Computed values

Q: What does r2SCAN meta-GGA give for Cd2Pd2Sc in C2/m?
A: The ρ is 8.966 g/cm³, the average nearest-neighbor distance is 2.779 Å, the cell length a is 7.797 Å, the cell length b is 4.704 Å, the lattice parameter c is 5.400 Å and the cell angle beta (conventional cell) is 115.5 °.

Q: What does r2SCAN meta-GGA give for Al2Cu4ScZn in P4/mmm?
A: The ρ is 6.284 g/cm³, the average nearest-neighbor distance is 2.587 Å and the ⟨d⟩ from the Sc site to its 12 NNs is 2.779 Å.

Task: estimate the r2SCAN meta-GGA result for AgSnZr2 in I4/mmm.
Answer: ρ 8.136 g/cm³, average nearest-neighbor distance 3.060 Å, cell length a 4.468 Å, lattice parameter c 8.362 Å and ⟨d⟩ from the Ag site to its 12 NNs 3.093 Å

Q: What does HSE06 hybrid DFT give for F4H2InK in I422?
A: The ρ is 3.204 g/cm³, the average nearest-neighbor distance is 1.568 Å, the cell length a is 5.799 Å, the lattice parameter c is 7.149 Å and the ⟨d⟩ from the In site to its 8 NNs is 2.870 Å.

Task: estimate the HSE06 hybrid DFT result for CaGaH5 in F-43m.
Answer: ρ 2.778 g/cm³, average nearest-neighbor distance 1.902 Å, cell length a 6.500 Å and ⟨d⟩ from the Ca site to its 16 NNs 2.706 Å

Q: What does r²SCAN+D3(BJ) give for zirconium(IV) selenide in R3m?
A: The ρ is 5.418 g/cm³, the average nearest-neighbor distance is 2.708 Å, the cell length a is 3.690 Å, the lattice parameter c is 19.43 Å and the ⟨d⟩ from the Zr site to its 6 NNs is 2.709 Å.
When ZrSe2 (hexagonal, P-3m1) is measured, the density is 5.48 g/cm³.

Q: What does r2SCAN meta-GGA give for MgZn2STeSe in C2?
A: The ρ is 4.421 g/cm³, the average nearest-neighbor distance is 2.468 Å, the cell length a is 5.826 Å, the cell length b is 17.42 Å, the lattice parameter c is 5.830 Å and the cell angle beta (conventional cell) is 90.41 °.

Task: estimate the r2SCAN meta-GGA result for B2Ga3P5 in R3m.
Answer: ρ 3.827 g/cm³, average nearest-neighbor distance 2.137 Å, cell length a 3.602 Å, lattice parameter c 44.68 Å and average distance from the P site to its first coordination shell 2.210 Å